First-principles data

Formula  Space group  Case  Method  Remark  Result
monoclinic ZrO2  P21/c  Os on Zr's site, charge +2, spin 1, about C1 symmetry  PBEsol on HSE06 geometries  -  total spin population on the O atoms 0.77 electrons; total spin population on the Os atoms 1.18 electrons; total spin population on the Zr atoms 0.05 electrons
MoCp2Cl2 adsorbed on Mo(110) precovered with 6.8 Cl per nm²  -  1.75 nm² cell  rev-vdW-DF2  this method missed its lab check on clean surfaces; an adsorbed state may be short-lived  chemisorption or physisorption energy (negative if bound) -1.47 eV
Re/AlN(10-10) (single adatom, bare surface)  -  -  transition-state theory on r2SCAN+rVV10  this method missed its lab check on barriers; assumes that the spin changes freely along the path; functionals disagree on its spin  site-to-site jump frequency per path along the easiest direction at 25 °C 1.2e+08 s⁻¹; site-to-site jump frequency per path along the easiest direction at 100 °C 8.7e+08 s⁻¹; site-to-site jump frequency per path along the easiest direction at 250 °C 8e+09 s⁻¹; site-to-site jump frequency per path along the easiest direction at 400 °C 2.8e+10 s⁻¹
wurtzite ZnO  P63mc, hexagonal  point defect Ce_Zn, charge +2, no free-carrier scattering, 1e20 defects/cm³, averaged over directions  r2SCAN + T-matrix and Boltzmann transport  this method missed its lab check on dopants that give free carriers; the defect's scattering is probably a little low  lattice thermal conductivity κ_L at 200 K 29.9 W/(m·K); lattice thermal conductivity κ_L at 400 K 17.9 W/(m·K); lattice thermal conductivity κ_L at 600 K 12.7 W/(m·K)
SiH3Cl adsorbed on the CH2CHCH2-precovered (1.7 nm⁻²), Ni/Si-terminated NiSi(111) surface  -  1.16 nm² cell  optB88-vdW//rev-vdW-DF2  the same calculation in rev-vdW-DF2 missed its lab check on clean surfaces  chemisorption or physisorption energy (negative if bound) -0.44 eV
HfO2/SiO2 on Si(001)  -  mean line of the regular Hf atoms inside the amorphous HfO2 in a stack  HSE06 ΔSCF  one small model of the interface  difference of the Hf 4f binding energy from that of gaseous HfF4 (the solid's counted from the valence band maximum of Si, and the gas's from the vacuum level) -8.32 eV
amorphous Ga-Zn mixed oxide with a molar Ga-to-Zn ratio of 1:1  -  Ga atom (bonded to 4 O; 3.39 Å from the defect) at an O vacancy holding two H (charge +2; as one H on metal and a hydroxyl; the missing O was bonded to 2 Ga and 1 Zn; nearest metals Ga at 1.8 Å, Zn at 2.2 Å, Ga at 2.9 Å, Zn at 3.1 Å and Ga at 3.2 Å)  HSE06 on r2SCAN geometries  such values missed their lab check; a learned potential made the glass  ⁷¹Ga quadrupolar coupling constant C_Q -20.0 MHz
rutile SnO2  -  Zn_Sn–Sb_Sn complex, charge 0, spin 1/2, about Cs symmetry, nucleus: Sb with 6 O at 1.94 to 2.03 Å, part of the defect, 4.99 Å from the atom with the most spin  r2SCAN on HSE06 geometries  -  ¹²¹Sb nuclear quadrupole coupling constant -63.9 MHz; N↑ − N↓ in the atom's Voronoi cell 0.000 electrons
Ni2Al3  P-3m1  S trapped at a vacancy of Ni, S next to 7 Al, including the vacancy's formation, S taken from H2S with release of H2, removed Ni referred to the pure element  RPBE on rescaled r2SCAN geometries  not checked against measurements  dissolution energy neglecting zero-point vibrations 2.28 eV; solution energy including r2SCAN zero-point energy 2.19 eV
Si(100)-(2×1) surface with all dimers doubly occupied by Br (one per dimer atom)  -  one impact of a neutral 5 eV F atom, incident along the normal, aimed at a point 0.1 Å from the highest Si atom, on a line that passes 0.77 Å from Br 2.1 Å above the top and 0.10 Å from Si at the top, slab at 0 K, depths below the host's highest atom, negative above it  r2SCAN molecular dynamics  one trajectory, not a mean  projectile nearest-neighbour distance after 51.2 fs 2.32 Å; projectile nearest-neighbour distance after 62 fs 1.91 Å; projectile nearest-neighbour distance after 73.6 fs 1.81 Å; projectile nearest-neighbour distance after 85.1 fs 2.16 Å; projectile nearest-neighbour distance after 107.8 fs 3.17 Å; projectile nearest-neighbour distance after 119.3 fs 3.73 Å
α-cristobalite SiO2(101) surface with a single-silanol density of 4.9 nm⁻²  -  reaction O-Ni(dmamp)* + H2O → O-Ni(OH)* + Hdmamp (co-reactant's ligand exchange; following O-H* + Ni(dmamp)2 → O-Ni(dmamp)* + Hdmamp; the grafted Ni is bonded to one O and one OH of the surface; dmamp = 1-dimethylamino-2-methyl-2-propoxo), 1.63 nm² cell  r2SCAN+rVV10  not checked against measurements; its electronic state is in doubt; the reference surface isn't in its lowest form; the reference surface relaxed to a lower form  ΔE_ads before reaction (negative if bound) -0.47 eV; energy of reaction between isolated reactants and isolated products 1.36 eV; reaction energy at the most stable site found, from separated reactants to separated products 1.08 eV; pre-desorption reaction energy, from separated reactants to adsorbed products -0.24 eV
B atom occupying an Ta site in amorphous Ta39Al14N47  -  mean over sites  PBEsol on r2SCAN geometries  not checked against measurements; a learned potential made the glass  ΔE_sub, reference: bulk B, bulk Ta 1.94 eV
amorphous Ga-Zn mixed oxide with a molar Ga-to-Zn ratio of 1:5  -  Zn atom (neighbours O at 1.90, 1.91 and 1.98 Å; nearest metal Zn at 3.03 Å; 3.19 Å from the defect) at interstitial H (charge +1; as a hydroxyl; nearest metals Zn at 2.5 Å, Zn at 2.6 Å, Zn at 2.6 Å, Zn at 2.7 Å and Zn at 2.7 Å)  HSE06 on r2SCAN geometries  such values missed their lab check; a learned potential made the glass; includes a lasting rearrangement of the glass  ⁶⁷Zn NMR quadrupolar coupling parameter C_Q 50.4 MHz; quadrupole asymmetry parameter η 0.23
fluorinated m-ZrO2(-111) with 18.0 F/nm²  -  reaction Zr* + F* + NH3(g) → Zr(NH2)* + HF(g) at a top Zr atom (originally bonded to 6 F; already out on the surface, 6.4 Å from its lattice site), in a rebuilt form of the surface, 1.33 nm² cell  rev-vdW-DF2//r2SCAN+rVV10  not checked against measurements; includes a rearrangement of the surface; the surface has many rebuilt forms, and lower ones may exist; the surface is metastable, as it has a lower form  reaction energy of the ligand's uptake 1.17 eV
the aqueous cleavage of the Mo-O bond of MoO2(OH)-OMoO2OH (a cluster model of MoO3) by HF2⁻  -  no further explicit waters, etchant at 1 mol/L, an alternative to the lowest path found, a path on which the metal first binds the new group  ωB97M-V/C-PCM//B3LYP-D4  this method missed its lab check; the metal has fewer neighbors than in many solids, so may react far more easily than its film; the metal may hold too few waters; with so few waters the barrier may be far off; ωB97M-V's barriers on metals are below measured ones; forms with a further bridge, which can be much lower, were left out  activation free energy at 25 °C (largest rise from the reactants or any earlier minimum) 45.9 kJ mol⁻¹
bixbyite In2O3  Ia-3  Al on In's site next to Zn on In's site, charge -1, on the In site with 6 O at 2.18 Å and the In site with 6 O at 2.13 to 2.23 Å, atom: Al with 6 O at 1.92 to 2.03 Å, part of the defect  r2SCAN ΔSCF  such values missed their lab check, which had only other elements  ΔE_B(Al 2p) relative to Al_In (q = 0) -0.51 eV; initial-state Al 2p binding-energy shift with respect to the Al_In defect with charge 0 -0.51 eV; core-hole screening contribution to the Al 2p binding-energy shift with respect to substitutional Al_In with charge 0 0.00 eV
amorphous In-Zn mixed oxide with a molar In-to-Zn ratio of 1:2  -  O atom (bonded to 2 In and 2 Zn; 2.99 Å from the defect) at interstitial H (charge -1; as H on metal; nearest metals Zn at 1.6 Å, Zn at 1.8 Å, Zn at 2.5 Å, In at 2.9 Å and Zn at 3.3 Å)  DFT-r2SCAN  such values missed their lab check; a learned potential made the glass; usually not the lowest form at this charge  ¹⁷O C_Q 1.45 MHz; quadrupole asymmetry parameter η 0.49
monoclinic HfO2  -  Li_i–La_Hf complex, in its lowest form at each charge  DD-r2SCAN  the supercell may bias an open shell's anisotropy; not checked against measurements  ∂E^f/∂ε_biax, (001) plane, tensile ε > 0, q = +2, E_F = VBM -264 meV/%; strain derivative of the defect formation energy under uniaxial tension along [100], charge state +2, Fermi level at the VBM -7 meV/%
near-interface Si dangling-bond defect backed by one N and two C at nitrided SiO2 on 4H-SiC(11-20)  -  0.6 Å into the 4H-SiC from interface 1, total charge 0, reaction: Si• + H2O → Si-OH + H  HSE06 + transition-state theory with a kT/h prefactor  one path at one site in one model; the bonds that change differ from those named; the reactants have a lower arrangement; not checked against measurements  base-10 logarithm of the zero-point-corrected forward rate in s⁻¹ at 125 °C 4.8; base-10 logarithm of the zero-point-corrected forward rate in s⁻¹ at 400 °C 8.3
PtAl2  Fm-3m, cubic  isolated [110] nanowire with a diameter of 0.76 nm, made, 11 atoms per repeat, as Al7Pt4  PBEsol on rescaled r2SCAN geometries  this method missed its lab check on elements' work functions; run without spin, though it may be magnetic  work function 4.28 eV
Ge-doped BP (F-43m, 6.7×10²⁰ cm⁻³, 1.56% of P sites substituted)  -  periodic array of neutral dopants, at the undoped r2SCAN lattice, no spin-orbit coupling  HSE06 on r2SCAN geometries  not checked against measurements  E_VBM − E_F of the pure host at equal hole concentration with a homogeneous compensating background charge 0.234 eV
indium- and tungsten-doped TiO2 anatase (2 In and 1 W in place of titanium in 16 formula units)  -  lowest arrangement found, stress-free, space group C2, the ideal anatase cell's axes a ≤ b  PBEsol on r2SCAN+rVV10 geometries  not checked against measurements  mean Born dynamical charge of titanium in the a direction 6.36 e; average Z*_bb(Ti) 6.36 e; average Born effective charge of Ti along the c axis 5.37 e; mean Born dynamical charge of indium in the a direction 3.92 e; average Z*_bb(In) 3.92 e; average Born effective charge of In along the c axis 3.92 e
transition state of the gas-phase ligand exchange Ti(CH3)2Cp2 + SiH3N(CH3)2 → Ti(N(CH3)2)(CH3)Cp2 + SiH3CH3  -  singlet path  ωB97X-D3(BJ)  -  forming Si–C bond length 2.25 Å; MBO of the forming Si–C bond 0.54
amorphous In-Zn mixed oxide with a molar In-to-Zn ratio of 1:5  -  Zn atom (bonded to 4 O; to 5 O without the defect; 3.79 Å from the defect) at interstitial H (charge -1; as a hydroxyl; nearest metals Zn at 2.5 Å, Zn at 2.5 Å, Zn at 2.5 Å, Zn at 2.6 Å and Zn at 3.1 Å)  DFT-r2SCAN  not checked against measurements; a learned potential made the glass; it may ionize in a larger cell; metals trap two of the electrons, and in HSE06 such forms are almost never as stable as charge +1; without the cell's charged background, about 0.2 eV higher per unit of positive charge; with the core hole its sign may differ  Zn 1s XPS binding energy shift (initial-state approximation) referenced to the mean of all Zn sites in the defect-free film 0.54 eV; initial-state Zn 1s core-level binding energy shift relative to the same atom in the defect-free structure 0.22 eV
amorphous In-Ga mixed oxide with a molar In-to-Ga ratio of 2:1  -  H atom (neighbours In at 1.73 Å (which has 4 O); nearest O at 2.26 and 2.67 Å; H at 1.287 Å) at two interstitial H from a split H2 (charge 0; as one H on metal and a hydroxyl; the metals nearest to either H are In at 1.7 Å, Ga at 2.5 Å, In at 2.7 Å, In at 2.8 Å and In at 3.0 Å)  HSE06 on r2SCAN geometries  such values missed their lab check, which had only other elements; a learned potential made the glass  ²H QCC (C_Q) 0.071 MHz; quadrupole asymmetry parameter η 0.24
interstitial H near the interface of Al2O3 on 4H-SiC(0001)  -  3.8 Å into the amorphous Al2O3 from interface 2, the C face, (000-1), of 4H-SiC against Al2O3, bonded to 2 O at charge +1, bonded to 1 O at charge -1, Fermi level at the VBM of 4H-SiC, against H2 molecules  DFT-HSE06  one site in one model; involves a charge that breaks a bond of the interface's own; the H stays a proton, with its electrons on the stack's own atoms; not checked against measurements  E_f (q = -1) 0.43 eV
amorphous MgSiO3  -  one He atom, at one cell's lowest site, centred 2.35 Å from the nearest atom of the undisturbed glass, closest contact He to Mg 2.35 Å  rev-vdW-DF2 on r2SCAN+rVV10 geometries  not checked against measurements; a learned potential made the glass  gas insertion energy E_ins (w.r.t. the free gas, negative for binding) 0.06 eV
decomposition of SiH2Cl2* to SiHCl2* + H* on Co/Si-terminated CoSi(100) preloaded with 1.9 (EtCp)/nm²  -  1.56 nm² cell  r2SCAN+rVV10//rev-vdW-DF2  the same calculation in rev-vdW-DF2 missed its lab check on clean surfaces' barriers; the slab's lower magnetic state isn't used; the clean surface's value is doubtful; the clean surface's cell may differ in width  transition-state destabilisation relative to the clean surface, both energies referenced to the gas (positive = less stable) -0.16 eV
magnesium and molybdenum co-doped HfO2, antipolar orthorhombic phase (Pbca), at 6.25% and 6.25% of cation sites, respectively  -  stress-free, one quasi-random Hf28Mg2Mo2O64 cell  DFT (LDA)  not checked against measurements  energy relative to the polar o-phase (Pca2_1) -11.7 meV per formula unit
aqueous Cd–Se oxidation reaction between H2O2 and the Cd(OH)(H2O)2–SeH molecular cluster model of CdSe  -  3 further explicit waters, etchant at 1 mol/L, multistep oxidation  ωB97M-V/SMD//B3LYP-D4  this method missed its lab check; includes the metal's uptake of water; the metal may hold too few waters  relative Gibbs energy of the pre-reactive complex (25 °C, separated reactants as zero) -6.4 kJ mol⁻¹; ΔG_TS1 vs. isolated reactants (Cd–O bond making plus 2 H transfers, T = 25 °C) 14.4 kJ mol⁻¹; G_rel of the intermediate after coordination of a new non-water ligand to the metal and before bond cleavage (25 °C, reference: separated reactants) -2.6 kJ mol⁻¹; product-complex free energy at 25 °C, referenced to the free reactants -142.9 kJ mol⁻¹
amorphous InGaZnO_x (In/Ga/Zn molar ratio 2/1/3)  -  H atom (neighbours In at 1.80 Å (which has 4 O), In at 2.27 Å (5 O); nearest O at 2.39 and 2.64 Å) at an O vacancy holding one H (charge -1; as H on metal; the missing O was bonded to 3 In and 1 Zn; nearest metals In at 2.0 Å, Zn at 2.4 Å, In at 2.4 Å, In at 2.5 Å and Zn at 2.9 Å)  DFT-r2SCAN  such values missed their lab check, which had only other elements; a learned potential made the glass; metals trap two of the electrons, and in HSE06 such forms are almost never as stable as charge +1; includes a lasting rearrangement of the glass  ²H QCC (C_Q) 0.047 MHz; quadrupole asymmetry parameter η 0.23
Re atom occupying an Ti site in amorphous TiB2  -  mean over sites  RPBE on r2SCAN geometries  not checked against measurements; a learned potential made the glass; sites were chosen for an easy hop of the host's atom  activation barrier for a jump into an adjacent vacant Ti site 2.25 eV